First-principles data

With rev-vdW-DF2, we obtain for the band of the In-O stretch of O bonded to Hf and three In (mixed with the In-O stretch of O bonded to Hf and two In; symmetric Hf-Cl stretch of Cl bonded to Hf; one mode per cell) at the reacting site after the step HfCl4 → HfCl3* + Cl* on bare (111) surface of bixbyite In2O3 (1.8 nm² supercell) (remark: not checked against measurements; the product may have lower forms; less sure, as it couples to atoms that were held) an integrated IR absorption intensity per cell, polarised along the surface normal of 14 km/mol. With r2SCAN+rVV10, we obtain for initially unmodified, bare monoclinic HfO2(-111) in which 6.9 O per square nanometre have each given way to 2 Br (surface unit cell of 1.31 nm²) (remark: a rebuilt layer, which a real surface needn't reach) a mean net atomic charge (Bader) of added Br with 1 Hf neighbors of -0.55 e and a mean Br-Hf bond length for added Br bonded to 1 Hf of 2.482 Å. Calculations on the gas-phase ligand-exchange reaction WH(O)F3 + BH3 → WH2(O)F2 + BH2F with ωB97X-D3(BJ) yield a reacting W-F bond length in reactant 1 of 1.85 Å, a W–F Mayer bond order in the first reactant (reacting bond) of 1.03, a Hirshfeld charge of W in the first reactant of 0.90 e, a reacting B-H bond distance in reactant 2 of 1.20 Å, a Mayer bond order in reactant 2 of the B–H bond involved in the reaction of 0.98 and a boron partial charge in reactant 2 (Hirshfeld scheme) of 0.18 e. With r2SCAN + transition-state theory with a kT/h prefactor, we obtain for a near-interface Si dangling bond with two O and one Si back-bonds at SiO2 on Si(111) (1.4 Å into the amorphous SiO2 from interface 1, total charge 0, reaction: Si• + NH3 → Si-NH2 + H) (remark: one path at one site in one model; the bonds that change differ from those named; the released atom ends up bonded, not free; only one step of a longer route, starting from an intermediate; not checked against measurements) a common logarithm of the zero-point-corrected back-reaction rate in s⁻¹ at 125 °C of 10.4 and a common logarithm of the zero-point-corrected back-reaction rate in s⁻¹ at 400 °C of 11.6. Calculations on SiH3N(CH3)2* → SiH2N(CH3)2* + H* on CoSi2(111), Si-terminated, 0.7 iPr-DAD nm⁻² precoverage (1.49 nm² cell, iPr-dad: 1,4-diisopropyl-1,4-diazabutadiene) with rev-vdW-DF2 (remark: the saddle is mainly another motion than the bond's breaking) yield a transition-state Si–H bond length for the bond being broken of 1.52 Å, a rigid-slab imaginary frequency at the first-order saddle point, given as a positive number of 246 cm⁻¹, a net Bader charge on the adsorbate in the activated complex of -0.07 e and a ΔZPE‡ (forward) of -0.04 eV. Calculations on N2H4(a) → NH2NH(a) + H(a) on the Ru(0001) surface with a preadsorbed fluorine density of 11.8 atoms/nm² (1.02 nm² surface supercell) with rev-vdW-DF2 (remark: this method missed its lab check on clean surfaces' barriers; the barrier may be too high, as the path starts above the reactants' lowest state) yield a transition-state energy relative to the adsorbed reactant of 2.31 eV, a reverse activation barrier from the separately adsorbed products of 1.27 eV and a ΔETS relative to the clean surface (gas-phase reference for both) of 0.09 eV. With DD-PBE0 on HSE06 geometries, we obtain for Re on Al's site in alpha-Al2O3 [R-3c] (charge +1, spin 3/2, about C3 symmetry, nucleus: Al with 6 O at 1.85 to 1.98 Å, 3.53 Å from the atom with the most spin, mean of 3 alike) (remark: the isotropic part lacks core polarization) an isotropic ²⁷Al HFCC of 3.23 MHz and a ²⁷Al dipolar hyperfine coupling b (A∥ = a_iso + 2b) of 0.63 MHz. Calculations on a Cd dopant on a Zr site (Cd_{Zr}) in zirconium(IV) oxide (ZrO2) [P4_2/nmc, no. 137] with DD-RSH-CAM (remark: a further charge may be stable) yield a most positive stable charge of 0.00 e and a q_min (lowest stable charge state) of -2 e. With LAK on r2SCAN geometries, we obtain for an O atom (bonded to 2 In and 2 Zn at 1.98 to 2.18 Å) in indium zinc oxide (amorphous, 1 In per 5 Zn) (no defects, quench #3) (remark: such values missed their lab check; a learned potential made the glass) a NQCC C_Q for ¹⁷O of -1.09 MHz. Calculations on a surface Ti atom (bonded to 5 N, and to N of the adsorbate; 1.1 Å below the adsorbate-free surface's top heavy atom; one of 2 alike) beside adsorbed atomic N on TiN(111), with a full layer of NH in the places of the next N (coverage 1.08 per nm²) with PBEsol ΔSCF on r2SCAN+rVV10 geometries (remark: its lab check passed, but had no case like this; an idealized termination; a bond of the surface opens) yield a ΔBE(Ti 2p3/2) vs. the substrate peak of -0.07 eV. Calculations on a Cl atom (in Cl3W; bonded to W) of the adsorbed product of the step WCl4* → WCl3* + Cl* (earlier: WCl5 dissociates at its bond to Cl) on clean Rh(111) surface (adsorbed at an areal density of 1.01/nm²) with r2SCAN ΔSCF on r2SCAN+rVV10 geometries (remark: its lab check passed, but had no case like this; the product may have lower forms) yield a Cl 2p3/2 BE (vs. EF, one-point calibration to experiment) of 198.03 eV. Calculations on the aqueous cleavage of the Si-O bond of Si-OH at a bridgehead of the cage Si(OSiH2O)3SiH (a cluster model of SiO2) by acid hydrolysis with H3O⁺ (associative pathway, 3 additional explicit waters, etchant concentration 1 mol/L) with r2SCAN-D4/SMD//B3LYP-D4 (remark: this method missed its lab check; probably too high, as the hydronium must stay beside the bond) yield a Gibbs free energy barrier at 25 °C (largest rise from the reactants or any preceding minimum) of 80.0 kJ/mol and a log10(k_Eyring/s⁻¹) per bond at 25 °C with 1 mol/L etchant of -1.2. With r2SCAN meta-GGA, we obtain for an O atom (neighbours Ga at 1.89 Å (which has 3 O), Ga at 1.89 Å (5 O), Zn at 1.96 Å (4 O); 3.18 Å from the defect) at an O vacancy (charge 0; the missing O was bonded to 2 Ga and 1 Zn; nearest metals Zn at 1.5 Å, Ga at 1.9 Å, Ga at 2.4 Å, Ga at 2.9 Å and Zn at 3.2 Å) in gallium zinc oxide (amorphous, 1 Ga per 2 Zn) (remark: such values missed their lab check; a learned potential made the glass; includes a lasting rearrangement of the glass) a NQCC C_Q for ¹⁷O of 3.65 MHz and an EFG tensor asymmetry of 0.61. With one-shot HSE06 on r2SCAN+rVV10 orbitals and geometries, we obtain for a slab model of the orthorhombic Pca21 Hf0.5Zr0.5O2 (111) surface (free-standing, 5 cation layers) (polarized along c, alternating planes of hafnium and zirconium, F⁻ attached to the positive face and fluorine substituted for oxygen on the negative face, 2 of each per 45 Å²) (remark: not checked against measurements) an ionisation potential shift relative to the clean slab (measured from the bulk valence band maximum, averaged over the two faces) of -0.75 eV. Calculations on the reaction Ti(CH3)2Cp2(g) + SiCl4(g) → TiSi(s) + 6 C2H2(g) + 4 HCl(g) with r2SCAN+rVV10//rev-vdW-DF2 (remark: this method missed its lab check, putting depositions too far uphill) yield a reaction energy (electronic) of 18.21 eV, a reaction free energy at 200 °C with each gas at 1 bar of 11.33 eV, a reaction free energy at 300 °C with each gas at 1 bar of 10.08 eV and a reaction free energy at 400 °C with each gas at 1 bar of 8.82 eV. With ωB97M-V/SMD//B3LYP-D4, we obtain for the aqueous cleavage of the Si-O bond of Si(C(CH3)3)(CH3)2-OSiH3 (a cluster model of a silylated oxide or low-k film) by water (adduct-free direct route in pure H₂O, 3 explicit waters in addition to the reactants) (remark: this method missed its lab check) a gas-phase electronic contribution to the activation free energy at 25 °C of 159.6 kJ/mol, a continuum solvation contribution to the Gibbs energy of activation at 25 °C of -51.9 kJ/mol, a ΔZPE‡ at 25 °C of 4.2 kJ/mol, a thermal enthalpy contribution to the Gibbs free energy of activation at 25 °C of -2.7 kJ/mol and a −TΔS‡ at 25 °C of 50.3 kJ/mol.